Computed values

Task: estimate the r2SCAN+SOC result for p-type carriers in Ga<sub>2</sub>MgSiN<sub>4</sub> (space group I-42m).
Answer: thermopower S with 1e+18 carriers/cm³ at 600 K 765 uV/K, thermopower S with 1e+19 carriers/cm³ at 600 K 567 uV/K, thermopower S with 1e+20 carriers/cm³ at 600 K 375 uV/K and thermopower S with 1e+21 carriers/cm³ at 600 K 210 uV/K

Q: What does HSE06+SOC give for conduction-band electrons in Pb<sub>2</sub>Se<sub>5</sub> (space group P1)?
A: The thermopower S with 1e+18 carriers/cm³ at 600 K is -582 uV/K, the thermopower S with 1e+19 carriers/cm³ at 600 K is -410 uV/K, the thermopower S with 1e+20 carriers/cm³ at 600 K is -222 uV/K and the thermopower S with 1e+21 carriers/cm³ at 600 K is -56 uV/K.

Q: What does HSE06+SOC give for electrons in BaMg2P2 (space group P-3m1)?
A: The thermopower S with 1e+18 carriers/cm³ at 600 K is -611 uV/K, the thermopower S with 1e+19 carriers/cm³ at 600 K is -414 uV/K, the thermopower S with 1e+20 carriers/cm³ at 600 K is -223 uV/K and the thermopower S with 1e+21 carriers/cm³ at 600 K is -75 uV/K.

Q: What does r2SCAN+SOC give for conduction-band electrons in W<sub>2</sub>LaRbO<sub>8</sub> (space group C2/m) (remark: The electrons are so heavy that they may hop rather than move in bands, which the calculation assumes)?
A: The thermopower S with 1e+18 carriers/cm³ at 600 K is -763 uV/K, the thermopower S with 1e+19 carriers/cm³ at 600 K is -565 uV/K, the thermopower S with 1e+20 carriers/cm³ at 600 K is -366 uV/K and the thermopower S with 1e+21 carriers/cm³ at 600 K is -163 uV/K.

Task: estimate the r2SCAN+SOC result for p-type carriers in Al<sub>2</sub>ZnSeS<sub>3</sub> (space group P1).
Answer: thermopower S with 1e+18 carriers/cm³ at 600 K 741 uV/K, thermopower S with 1e+19 carriers/cm³ at 600 K 543 uV/K, thermopower S with 1e+20 carriers/cm³ at 600 K 347 uV/K and thermopower S with 1e+21 carriers/cm³ at 600 K 164 uV/K

Q: What does HSE06+SOC give for p-type carriers in TaCu<sub>2</sub>TlS<sub>4</sub> (space group Ama2)?
A: The thermopower S with 1e+18 carriers/cm³ at 600 K is 721 uV/K, the thermopower S with 1e+19 carriers/cm³ at 600 K is 523 uV/K, the thermopower S with 1e+20 carriers/cm³ at 600 K is 327 uV/K and the thermopower S with 1e+21 carriers/cm³ at 600 K is 148 uV/K.

Task: estimate the HSE06+SOC result for p-type carriers in GeB<sub>3</sub> (space group Imma).
Answer: thermopower S with 1e+18 carriers/cm³ at 600 K 720 uV/K, thermopower S with 1e+19 carriers/cm³ at 600 K 522 uV/K, thermopower S with 1e+20 carriers/cm³ at 600 K 327 uV/K and thermopower S with 1e+21 carriers/cm³ at 600 K 149 uV/K

Task: estimate the HSE06+SOC result for p-type carriers in AgC<sub>6</sub>F<sub>5</sub> (space group Cmcm).
Answer: thermopower S with 1e+18 carriers/cm³ at 600 K 624 uV/K, thermopower S with 1e+19 carriers/cm³ at 600 K 426 uV/K, thermopower S with 1e+20 carriers/cm³ at 600 K 233 uV/K and thermopower S with 1e+21 carriers/cm³ at 600 K 62 uV/K

Q: What does HSE06+SOC give for p-type carriers in SnS<sub>2</sub>O<sub>6</sub> (space group P2<sub>1</sub>/c)?
A: The thermopower S with 1e+18 carriers/cm³ at 600 K is 691 uV/K, the thermopower S with 1e+19 carriers/cm³ at 600 K is 493 uV/K, the thermopower S with 1e+20 carriers/cm³ at 600 K is 297 uV/K and the thermopower S with 1e+21 carriers/cm³ at 600 K is 116 uV/K.

Q: What does r2SCAN+SOC give for conduction-band electrons in PbCuPr (space group P6<sub>3</sub>/mmc) (remark: The undoped crystal's own electrons and holes change the coefficient by 10 μV/K or more up to 10²¹ per cm³ at 300 K, up to 10²¹ at 600 K and up to 10²¹ at 900 K, and the second set's often at heavier doping and lower temperature too. Those values hang on the overlap, and on giving electrons and holes the same relaxation time. r2SCAN can close a real gap. In the DFT code and without spin-orbit coupling, HSE06 gives these bands no gap)?
A: The thermopower S with 1e+18 carriers/cm³ at 600 K is -16 uV/K, the thermopower S with 1e+19 carriers/cm³ at 600 K is -16 uV/K, the thermopower S with 1e+20 carriers/cm³ at 600 K is -16 uV/K and the thermopower S with 1e+21 carriers/cm³ at 600 K is -20 uV/K.

Task: estimate the r2SCAN+SOC result for p-type carriers in WYB<sub>4</sub> (space group Pbam) (remark: The undoped crystal's own electrons and holes change the coefficient by 10 μV/K or more up to 10¹⁸ per cm³ at 300 K, up to 10¹⁹ at 600 K and up to 10²⁰ at 900 K, and the second set's often at heavier doping and lower temperature too. Those values, of which some even have their sign reversed, hang on the gap, and on giving electrons and holes the same relaxation time. r2SCAN usually makes a gap too narrow. HSE06 gives these bands a gap of 0.44 eV).
Answer: thermopower S with 1e+18 carriers/cm³ at 600 K -2 uV/K, thermopower S with 1e+19 carriers/cm³ at 600 K 141 uV/K, thermopower S with 1e+20 carriers/cm³ at 600 K 223 uV/K and thermopower S with 1e+21 carriers/cm³ at 600 K 95 uV/K

Q: What does r2SCAN+SOC give for p-type carriers in Mg<sub>3</sub>Si<sub>2</sub>O<sub>9</sub>H<sub>4</sub> (space group P31m)?
A: The thermopower S with 1e+18 carriers/cm³ at 600 K is 816 uV/K, the thermopower S with 1e+19 carriers/cm³ at 600 K is 618 uV/K, the thermopower S with 1e+20 carriers/cm³ at 600 K is 420 uV/K and the thermopower S with 1e+21 carriers/cm³ at 600 K is 222 uV/K.

Q: What does r2SCAN+SOC give for electrons in CoAuSe2 (space group R-3m) (remark: The undoped crystal's own electrons and holes change the coefficient by 10 μV/K or more up to 10²⁰ per cm³ at 300 K, up to 10²⁰ at 600 K and up to 10²¹ at 900 K, and the second set's often at heavier doping and lower temperature too. Those values hang on the overlap, and on giving electrons and holes the same relaxation time. r2SCAN can close a real gap. HSE06 gives these bands a gap of 0.36 eV)?
A: The thermopower S with 1e+18 carriers/cm³ at 600 K is -87 uV/K, the thermopower S with 1e+19 carriers/cm³ at 600 K is -89 uV/K, the thermopower S with 1e+20 carriers/cm³ at 600 K is -104 uV/K and the thermopower S with 1e+21 carriers/cm³ at 600 K is -96 uV/K.

Task: estimate the r2SCAN+SOC result for conduction-band electrons in AlBa<sub>2</sub>LiS<sub>4</sub> (space group P2<sub>1</sub>/m).
Answer: thermopower S with 1e+18 carriers/cm³ at 600 K -503 uV/K, thermopower S with 1e+19 carriers/cm³ at 600 K -308 uV/K and thermopower S with 1e+20 carriers/cm³ at 600 K -131 uV/K

Task: estimate the r2SCAN+SOC result for p-type carriers in TaBa<sub>3</sub>NaO<sub>6</sub> (space group R-3c) (remark: The holes are so heavy that they may hop rather than move in bands, which the calculation assumes).
Answer: thermopower S with 1e+18 carriers/cm³ at 600 K 821 uV/K, thermopower S with 1e+19 carriers/cm³ at 600 K 622 uV/K, thermopower S with 1e+20 carriers/cm³ at 600 K 424 uV/K and thermopower S with 1e+21 carriers/cm³ at 600 K 226 uV/K

Task: estimate the r2SCAN+SOC result for holes in Cu2InGaO4 (space group P-3m1) (remark: The undoped crystal's own electrons and holes change the coefficient by 10 μV/K or more up to 10¹⁸ per cm³ at 600 K and up to 10¹⁹ at 900 K, and the second set's often at heavier doping and lower temperature too. Those values, of which some even have their sign reversed, hang on the gap, and on giving electrons and holes the same relaxation time. r2SCAN usually makes a gap too narrow. HSE06 gives these bands a gap of 1.86 eV).
Answer: thermopower S with 1e+18 carriers/cm³ at 600 K 756 uV/K, thermopower S with 1e+19 carriers/cm³ at 600 K 670 uV/K, thermopower S with 1e+20 carriers/cm³ at 600 K 473 uV/K and thermopower S with 1e+21 carriers/cm³ at 600 K 272 uV/K

Q: What does HSE06+SOC give for electrons in Ba2Sr2P2O (space group I4/mmm)?
A: The thermopower S with 1e+18 carriers/cm³ at 600 K is -449 uV/K, the thermopower S with 1e+19 carriers/cm³ at 600 K is -256 uV/K and the thermopower S with 1e+20 carriers/cm³ at 600 K is -98 uV/K.

Task: estimate the HSE06+SOC result for p-type carriers in Hg<sub>2</sub>AgBSe<sub>4</sub> (space group I-4).
Answer: thermopower S with 1e+18 carriers/cm³ at 600 K 589 uV/K, thermopower S with 1e+19 carriers/cm³ at 600 K 405 uV/K, thermopower S with 1e+20 carriers/cm³ at 600 K 248 uV/K and thermopower S with 1e+21 carriers/cm³ at 600 K 132 uV/K

Task: estimate the r2SCAN+SOC result for holes in RbCu3S2 (space group C2/m) (remark: The undoped crystal's own electrons and holes change the coefficient by 10 μV/K or more up to 10¹⁹ per cm³ at 900 K, and the second set's often at heavier doping and lower temperature too. Those values hang on the gap, and on giving electrons and holes the same relaxation time. r2SCAN usually makes a gap too narrow. HSE06 gives these bands a gap of 1.54 eV).
Answer: thermopower S with 1e+18 carriers/cm³ at 600 K 677 uV/K, thermopower S with 1e+19 carriers/cm³ at 600 K 484 uV/K, thermopower S with 1e+20 carriers/cm³ at 600 K 286 uV/K and thermopower S with 1e+21 carriers/cm³ at 600 K 101 uV/K

Q: What does r2SCAN+SOC give for conduction-band electrons in Bi<sub>2</sub>Ca (space group Cmcm) (remark: The undoped crystal's own electrons and holes change the coefficient by 10 μV/K or more up to 10²¹ per cm³ at 300 K, up to 10²¹ at 600 K and up to 10²¹ at 900 K, and the second set's often at heavier doping and lower temperature too. Those values hang on the overlap, and on giving electrons and holes the same relaxation time. r2SCAN can close a real gap)?
A: The thermopower S with 1e+18 carriers/cm³ at 600 K is -32 uV/K, the thermopower S with 1e+19 carriers/cm³ at 600 K is -32 uV/K, the thermopower S with 1e+20 carriers/cm³ at 600 K is -31 uV/K and the thermopower S with 1e+21 carriers/cm³ at 600 K is -21 uV/K.

Q: What does HSE06+SOC give for holes in Ga8As7P (space group F-43m)?
A: The thermopower S with 1e+18 carriers/cm³ at 600 K is 546 uV/K, the thermopower S with 1e+19 carriers/cm³ at 600 K is 350 uV/K, the thermopower S with 1e+20 carriers/cm³ at 600 K is 177 uV/K and the thermopower S with 1e+21 carriers/cm³ at 600 K is 74 uV/K.

Task: estimate the HSE06+SOC result for holes in In4Se3 (space group Pnnm).
Answer: thermopower S with 1e+18 carriers/cm³ at 600 K 445 uV/K, thermopower S with 1e+19 carriers/cm³ at 600 K 254 uV/K, thermopower S with 1e+20 carriers/cm³ at 600 K 96 uV/K and thermopower S with 1e+21 carriers/cm³ at 600 K 36 uV/K

Task: estimate the r2SCAN+SOC result for conduction-band electrons in ZrAg<sub>2</sub>Sr<sub>2</sub>S<sub>5</sub> (space group C2/m) (remark: The undoped crystal's own electrons and holes change the coefficient by 10 μV/K or more up to 10¹⁸ per cm³ at 600 K and up to 10¹⁹ at 900 K, and the second set's often at heavier doping and lower temperature too. Those values hang on the gap, and on giving electrons and holes the same relaxation time. r2SCAN usually makes a gap too narrow. HSE06 gives these bands a gap of 1.16 eV).
Answer: thermopower S with 1e+18 carriers/cm³ at 600 K -540 uV/K, thermopower S with 1e+19 carriers/cm³ at 600 K -376 uV/K, thermopower S with 1e+20 carriers/cm³ at 600 K -188 uV/K and thermopower S with 1e+21 carriers/cm³ at 600 K -45 uV/K

Task: estimate the HSE06+SOC result for p-type carriers in half-Heusler GaPtTa.
Answer: thermopower S with 1e+18 carriers/cm³ at 600 K 678 uV/K, thermopower S with 1e+19 carriers/cm³ at 600 K 480 uV/K, thermopower S with 1e+20 carriers/cm³ at 600 K 286 uV/K and thermopower S with 1e+21 carriers/cm³ at 600 K 125 uV/K